DFT results

At the harmonic transition-state theory on optB88-vdW//rev-vdW-DF2 level, the decomposition of surface-bound SiH₃OH to surface-bound SiH₂OH and hydrogen adatom on Ru(101̄1) (remark: the same calculation in rev-vdW-DF2 missed its lab check on barriers; it probably has a faster way to split; no saddle, as the path falls straight to the products; a reactant or product has no intact minimum; further bonds break past the saddle) shows a log10 of the backward rate constant in s⁻¹ (300 °C, per site at unit coverages) of 6.4.
According to harmonic transition-state theory on optB88-vdW//rev-vdW-DF2, the reaction Mo(CH3)F5* → MoF5* + CH3* on Mo(110) (remark: the same calculation in rev-vdW-DF2 missed its lab check on barriers; no saddle, as the path falls straight to the products; a reactant or product has no intact minimum; further bonds break past the saddle) has a log10 of the backward rate constant in s⁻¹ (300 °C, per site at unit coverages) of -1.0.